Calculated properties

Ca2Cu3Ga2 in C2/m, substitutional Sn on the Ga site, sublattice concentration 1/8 / rMS-RPBEl / density of states within about 0.4 eV of the Fermi level: 0.436 states/eV per atom
Ir3InB in R-3m / DFT-HSE06 / density of states within about 0.4 eV of the Fermi level: 0.315 states/eV per atom
Nb2BGe in P63/mmc / DFT-r2SCAN / density of states within about 0.4 eV of the Fermi level: 0.446 states/eV per atom
Hf3Zr6N in Cmc21 / r2SCAN+SOC / density of states within about 0.4 eV of the Fermi level: 0.738 states/eV per atom
RuRh3Al4 in Pmmm, neutral O in an interstitial position, 32 atoms/cell / DFT-PBEsol / density of states within about 0.4 eV of the Fermi level: 0.268 states/eV per atom
Y6In2O in Fm-3m, neutral In vacancy, 36-atom cell / DFT-r2SCAN / density of states within about 0.4 eV of the Fermi level: 0.934 states/eV per atom
Zr3TaWC5 in R3m / DFT-PBEsol / density of states within about 0.4 eV of the Fermi level: 0.276 states/eV per atom
NiAs-type PtSn in P63/mmc, substitutional vanadium on the Sn site, sublattice concentration 1/16 / DFT-PBEsol / density of states within about 0.4 eV of the Fermi level: 0.468 states/eV per atom / spin polarisation near the Fermi level: 18.95 % / net spin moment of the cell: 1.951 μB / largest spin moment on one atom: 1.736 μB
A15 V3Sn, substitutional Sb on the Sn site, sublattice concentration 1/8 / r2SCAN+SOC / density of states within about 0.4 eV of the Fermi level: 1.208 states/eV per atom
FeNiGe4 in Cmmm / vdW-DF2 / density of states within about 0.4 eV of the Fermi level: 0.375 states/eV per atom / spin polarisation near the Fermi level: 13.19 % / largest spin moment on one atom: 0.828 μB
Ti5Mo3C2N2 in C2, B substituting for C (next to 3 Mo and 3 Ti), 1 in 6 / DFT-PBEsol / density of states within about 0.4 eV of the Fermi level: 0.636 states/eV per atom
Ni3Ti-type TiPd3, substitutional Sn on the Ti site (site 2 of 2), sublattice concentration 1/12 / DFT-r2SCAN / density of states within about 0.4 eV of the Fermi level: 0.386 states/eV per atom
Ti3Ta3Si4 in C2 / rev-vdW-DF2 / density of states within about 0.4 eV of the Fermi level: 0.383 states/eV per atom
Hf6Zr2CN7 in Pmmm, P substituting for N (site 5 of 5), 1 in 14 / DFT-r2SCAN / density of states within about 0.4 eV of the Fermi level: 0.277 states/eV per atom
ScZrN2 in R-3m, substitutional O on the N site, sublattice concentration 1/14 / DFT-PBEsol / density of states within about 0.4 eV of the Fermi level: 0.240 states/eV per atom
In3Cu2Co2Sb3 in P3m1 / HISS / density of states within about 0.4 eV of the Fermi level: 0.306 states/eV per atom
Nb2AlC MAX phase in P63/mmc, Be substituting for Al, 1 in 8 / HSE12s / density of states within about 0.4 eV of the Fermi level: 0.303 states/eV per atom
Pd3In in Pm-3m, substitutional Nb on the In site, sublattice concentration 1/8 / DFT (LDA) / density of states within about 0.4 eV of the Fermi level: 0.624 states/eV per atom
Rh2Ni5Al7 in P2/m, neutral Al antisite on the Ni site (site 2 of 3), 28 atoms/cell / DFT-r2SCAN / density of states within about 0.4 eV of the Fermi level: 0.382 states/eV per atom
Hf3ZrO in P1, substitutional C on the O site (next to 5 Hf and 1 Zr), sublattice concentration 1/6 / DFT-PBEsol / density of states within about 0.4 eV of the Fermi level: 0.640 states/eV per atom
La5Cu2Bi in I4/mcm, substitutional Sb on the Bi site, sublattice concentration 1/4 / DFT-HSE06 / density of states within about 0.4 eV of the Fermi level: 0.890 states/eV per atom
ZrCuSiP in P4/nmm, Zn substituting for Cu, 1 in 8 / WC / density of states within about 0.4 eV of the Fermi level: 0.230 states/eV per atom
ZnPbTi4N2 in P-6m2, neutral N monovacancy, 32 atoms/cell / HISS / density of states within about 0.4 eV of the Fermi level: 0.443 states/eV per atom
LaCuIrGe2 in I-4m2, substitutional Co on the Ir site, sublattice concentration 1/5 / DFT-PBEsol / density of states within about 0.4 eV of the Fermi level: 0.662 states/eV per atom / spin polarisation near the Fermi level: -5.53 % / net spin moment of the cell: 0.935 μB / largest spin moment on one atom: 0.798 μB
Lu5Sn3 in P63/mcm, substitutional Ti on the Lu site (8-fold site), Ti doping level: 10% / DFT (LDA) / density of states within about 0.4 eV of the Fermi level: 0.712 states/eV per atom
La2Au4AgGe3 in P-4m2, neutral Ge monovacancy (5-fold site), 30 atoms/cell / DFT-r2SCAN / density of states within about 0.4 eV of the Fermi level: 0.429 states/eV per atom
MgMnCu2S4 in I-42m, substitutional Ag on the Cu site, sublattice concentration 1/8 / DFT-PBEsol / density of states within about 0.4 eV of the Fermi level: 0.365 states/eV per atom / spin polarisation near the Fermi level: 87.05 % / net spin moment of the cell: 12 μB / largest spin moment on one atom: 2.914 μB
Co2NiCuAl4 in Pmm2, substitutional Pd on the Co site (site 2 of 2), sublattice concentration 1/8 / HSE12s / density of states within about 0.4 eV of the Fermi level: 0.204 states/eV per atom
Ti3VC2N2 in Cm, neutral B interstitial, 32-atom cell / DFT-PBEsol / density of states within about 0.4 eV of the Fermi level: 0.373 states/eV per atom
Na3AuIn2 in Fd-3m, neutral Au monovacancy, 24 atoms/cell / optB88-vdW / density of states within about 0.4 eV of the Fermi level: 0.356 states/eV per atom
Ti3InAl4N8 in P3m1 / DFT-PBEsol / density of states within about 0.4 eV of the Fermi level: 0.408 states/eV per atom / spin polarisation near the Fermi level: 22.22 % / largest spin moment on one atom: 0.582 μB / energy of mixing from TiAlN2 and InAlN2 in the P3m1 structure: 38.62 meV/atom
fluorite UO2, substitutional Cl on the O site, sublattice concentration 1/16 / DFT-PBEsol (remark: doubtful) / density of states within about 0.4 eV of the Fermi level: 1.526 states/eV per atom / spin polarisation near the Fermi level: 86.69 %